Simulation summary

PET-OMat-S (machine-learned potential) gives TiV2CrN4 [Cmmm] (remark: without LO-TO splitting) an ω_max(Γ) of 606 1/cm.

DFT-HSE06 predicts that BeAl₂SiN₄ [I4̄2m] has a bulk modulus B of 223 GPa.

AM05 predicts that intermetallic VWMoPd [P4/nmm] (remark: doubtful: it includes the strain energy of another functional's geometry) has a total energy with respect to the I4mm-ordered phase of 40.88 meV atom⁻¹.

PET-OMat-S (machine-learned potential) gives intermetallic Cr₃Al₄ [I4/mmm] an elastic stiffness c44 of 126.5 GPa, a ν_VRH of 0.252, an isotropic aggregate V_P of 7.348 km/s, a polycrystalline shear wave velocity of 4.229 km/s and a θ_D^el of 586.1 K.